First-principles data

Formula & Symmetry & System & Method & Remark & Result \\
\hline
rutile SnO2 & P4_2/mnm & mercury atom occupying a tin lattice site (Hg_Sn), spin state with total moment 1 μB for defect charge -1 and 0 μB for defect charge -2 & DD-r2SCAN & such values missed their lab check & classical (Franck-Condon) emission energy for radiative electron capture at charge -1 0.45 eV; E_abs for electron photoemission to the conduction band from q = -2 (vertical) 2.16 eV; vertical emission energy for radiative hole capture at charge state -2 1.83 eV; E_opt (vertical), hole photoionization to the valence band from charge -1 3.54 eV \\
antiferrodistortive SrTiO3 & - & vanadium atom occupying a titanium lattice site, spin state with total moment 0 μB for defect charge +1 and 1 μB for defect charge 0 & DD-r2SCAN & depends on the cell's size; may include a distortion of the host itself; such values missed their lab check & classical (Franck-Condon) emission energy for radiative electron capture at charge +1 0.50 eV; E_abs for electron photoemission to the conduction band from q = 0 (vertical) 2.80 eV; vertical emission energy for radiative hole capture at charge state 0 0.95 eV; E_opt (vertical), hole photoionization to the valence band from charge +1 3.25 eV \\
monoclinic ZrO2 & P2_1/c & platinum atom occupying a zirconium lattice site (Pt_Zr), spin state with total moment 1 μB for defect charge +1 and 0 μB for defect charge 0 & DD-r2SCAN & such values missed their lab check & classical (Franck-Condon) emission energy for radiative electron capture at charge +1 3.72 eV; E_abs for electron photoemission to the conduction band from q = 0 (vertical) 5.70 eV \\
A-La2O3 & - & carbon atom occupying a lanthanum lattice site (C_La), spin state with total moment 2 μB for defect charge -3 and 1 μB for defect charge -4 & HISS & the same atoms are lower as another defect; the host also self-traps holes; such values missed their lab check & vertical emission energy for radiative hole capture at charge state -4 3.86 eV \\
zircon-type HfSiO4 & - & titanium atom occupying a hafnium lattice site (Ti_Hf), spin state with total moment 1 μB for defect charge +1 and 0 μB for defect charge 0 & DD-r2SCAN & such values missed their lab check & classical (Franck-Condon) emission energy for radiative electron capture at charge +1 6.07 eV; E_opt (vertical), hole photoionization to the valence band from charge +1 2.52 eV \\
α-Al2O3 & R-3c & magnesium–hydrogen complex (Mg_Al–H_i), overall spin moment 1 μB when the defect charge is -1, 0 μB when it is -2, metastable arrangement when it is -1 & DFT-r2SCAN & one charge is never the lowest (negative U); the pair isn't bound at some charges; such energies were too low in their lab check & classical (Franck-Condon) emission energy for radiative electron capture at charge -1 0.22 eV; E_abs for electron photoemission to the conduction band from q = -2 (vertical) 5.03 eV; vertical emission energy for radiative hole capture at charge state -2 2.12 eV; E_opt (vertical), hole photoionization to the valence band from charge -1 6.93 eV \\
MgO & Fm-3m & Pb on Mg's site, net spin 0 μB at charge +2 and 1 μB at charge +1 & HISS & such values missed their lab check & classical (Franck-Condon) emission energy for radiative electron capture at charge +2 2.46 eV; E_abs for electron photoemission to the conduction band from q = +1 (vertical) 5.66 eV; vertical emission energy for radiative hole capture at charge state +1 2.15 eV; E_opt (vertical), hole photoionization to the valence band from charge +2 5.35 eV \\
ZrSiO4 & I41/amd & N on O's site, net spin 2 μB at charge +3 and 1 μB at charge +2, in a metastable form at charge +2 & HISS & one charge is never the lowest (negative U); the same atoms are lower as another defect; such values missed their lab check & classical (Franck-Condon) emission energy for radiative electron capture at charge +3 3.04 eV; E_abs for electron photoemission to the conduction band from q = +2 (vertical) 6.87 eV; vertical emission energy for radiative hole capture at charge state +2 0.54 eV; E_opt (vertical), hole photoionization to the valence band from charge +3 4.37 eV \\
alpha-quartz SiO2 & P3221 & F on O's site next to Mg on Si's site, net spin 1 μB at charge 0 and 0 μB at charge -1 & HISS & such values missed their lab check & classical (Franck-Condon) emission energy for radiative electron capture at charge 0 4.74 eV; E_abs for electron photoemission to the conduction band from q = -1 (vertical) 7.82 eV; vertical emission energy for radiative hole capture at charge state -1 1.16 eV; E_opt (vertical), hole photoionization to the valence band from charge 0 4.23 eV \\
rutile (TiO2) & - & palladium atom occupying a titanium lattice site (Pd_Ti), spin state with total moment 1 μB for defect charge -1 and 2 μB for defect charge -2 & DD-r2SCAN & depends on the cell's size; the host also self-traps holes; such values missed their lab check & vertical emission energy for radiative hole capture at charge state -2 0.91 eV; E_opt (vertical), hole photoionization to the valence band from charge -1 3.16 eV \\
beta-Ga2O3 & - & sulfur–vacancy complex (S_O–V_Ga), Ga site with 4 O neighbours at a mean 1.84 Å and O site with 3 Ga neighbours at a mean 1.87 Å, magnetic moment 1 μ_B at q = 0 and 0 μ_B at q = -1 & HISS & the same atoms are lower as another defect; the host also self-traps holes; such values missed their lab check & vertical emission energy for radiative hole capture at charge state -1 2.20 eV; E_opt (vertical), hole photoionization to the valence band from charge 0 4.97 eV \\
Si & - & indium–indium complex (In_Si–In_Si), spin state with total moment 0 μB for defect charge 0 and 1 μB for defect charge -1 & DFT-r2SCAN & such energies were too low in their lab check & classical (Franck-Condon) emission energy for radiative electron capture at charge 0 0.06 eV; E_abs for electron photoemission to the conduction band from q = -1 (vertical) 0.34 eV; vertical emission energy for radiative hole capture at charge state -1 0.43 eV; E_opt (vertical), hole photoionization to the valence band from charge 0 0.72 eV \\
monoclinic HfO2 & P21/c & La on Hf's site next to Zr on Hf's site, net spin 3 μB at charge +2 and 2 μB at charge +1 & DD-r2SCAN & such values missed their lab check & classical (Franck-Condon) emission energy for radiative electron capture at charge +2 4.48 eV \\
beta-Si3N4 & P63/m & Mg on Si's site next to interstitial H, net spin 1 μB at charge 0 and 0 μB at charge -1, in a metastable form at charge 0 & DFT-r2SCAN & depends on the cell's size; such energies were too low in their lab check & classical (Franck-Condon) emission energy for radiative electron capture at charge 0 4.51 eV; E_opt (vertical), hole photoionization to the valence band from charge 0 0.48 eV \\
wurtzite ZnO & P63mc & Te on O's site, net spin 0 μB at charge +2 and 1 μB at charge +1 & HISS & a lower electronic state was found; such values missed their lab check & classical (Franck-Condon) emission energy for radiative electron capture at charge +2 0.10 eV; E_opt (vertical), hole photoionization to the valence band from charge +2 3.36 eV \\
HfZrO4 & Pc & silicon–vacancy complex (Si_Hf–V_O), on the O sublattice with 2 Hf and 1 Zr neighbours, average bond length 2.11 Å, total magnetization 0 μB for q = +2 and 1 μB for q = +1 & DFT-HSE06 & one charge is never the lowest (negative U); the host also self-traps holes; such energies were too low in their lab check & vertical emission energy for radiative hole capture at charge state +1 2.96 eV; E_opt (vertical), hole photoionization to the valence band from charge +2 5.38 eV \\
cubic In2O3 & - & sodium atom occupying an indium lattice site (Na_In), 6-coordinate In site, mean In–O bond length 2.19 Å, spin-only moments 1 μB (charge +1) and 0 μB (charge 0) & HISS & the same atoms are lower as another defect; the host also self-traps holes; such values missed their lab check & vertical emission energy for radiative hole capture at charge state 0 0.13 eV; E_opt (vertical), hole photoionization to the valence band from charge +1 2.33 eV \\
4H-SiC & - & nitrogen–oxygen complex (N_C–O_C), both defect sites at hexagonal (h) C positions, net magnetization 1 μB in charge state +2 and 0 μB in charge state +1, with charge state +1 in a metastable structure & HISS & the pair isn't bound at some charges; such values missed their lab check & classical (Franck-Condon) emission energy for radiative electron capture at charge +2 0.80 eV; E_abs for electron photoemission to the conduction band from q = +1 (vertical) 2.69 eV; vertical emission energy for radiative hole capture at charge state +1 0.99 eV; E_opt (vertical), hole photoionization to the valence band from charge +2 2.88 eV \\
GaAs & - & interstitial arsenic (As_i), overall spin moment 0 μB when the defect charge is +1, 1 μB when it is 0, metastable arrangement when it is +1 & HISS & such values missed their lab check & classical (Franck-Condon) emission energy for radiative electron capture at charge +1 1.05 eV; E_abs for electron photoemission to the conduction band from q = 0 (vertical) 1.51 eV; vertical emission energy for radiative hole capture at charge state 0 0.21 eV; E_opt (vertical), hole photoionization to the valence band from charge +1 0.67 eV \\
ZnSe & - & lead atom occupying a zinc lattice site (Pb_Zn), spin state with total moment 1 μB for defect charge +1 and 0 μB for defect charge 0 & HISS & such values missed their lab check & classical (Franck-Condon) emission energy for radiative electron capture at charge +1 1.37 eV; E_abs for electron photoemission to the conduction band from q = 0 (vertical) 2.08 eV; vertical emission energy for radiative hole capture at charge state 0 0.78 eV; E_opt (vertical), hole photoionization to the valence band from charge +1 1.49 eV \\
InGaZnO4 & P2/m & hafnium–vacancy complex (Hf_In–V_Ga), ordered cation arrangement, at the In site with 6 O nearest neighbours, mean distance 2.19 Å, net magnetization 2 μB in charge state 0 and 1 μB in charge state -1 & DFT-r2SCAN & one charge is never the lowest (negative U); such energies were too low in their lab check & classical (Franck-Condon) emission energy for radiative electron capture at charge 0 0.99 eV; E_opt (vertical), hole photoionization to the valence band from charge 0 0.80 eV \\
zincblende BN & - & hydrogen at an interstitial site (H_i), spin state with total moment 0 μB for defect charge +1 and 1 μB for defect charge 0 & DD-r2SCAN & such values missed their lab check & classical (Franck-Condon) emission energy for radiative electron capture at charge +1 1.35 eV; E_abs for electron photoemission to the conduction band from q = 0 (vertical) 3.23 eV; vertical emission energy for radiative hole capture at charge state 0 3.45 eV; E_opt (vertical), hole photoionization to the valence band from charge +1 5.33 eV \\
cubic Y2O3 & - & antimony atom occupying an yttrium lattice site (Sb_Y), Y site with 6 O ligands, mean bond length 2.28 Å, net spin moment 0 μB when the charge is 0 and 1 μB when it is -1, metastable geometry at charge -1 & DFT-HSE06 & one charge is never the lowest (negative U); the host also self-traps holes; such energies were too low in their lab check & vertical emission energy for radiative hole capture at charge state -1 3.03 eV \\
α-quartz GeO2 & P3_121 & germanium monovacancy (V_Ge), overall spin moment 1 μB when the defect charge is -1, 0 μB when it is -2, metastable arrangement when it is -1 & DFT-HSE06 & one charge is never the lowest (negative U); such energies were too low in their lab check & classical (Franck-Condon) emission energy for radiative electron capture at charge -1 0.48 eV; E_opt (vertical), hole photoionization to the valence band from charge -1 5.11 eV \\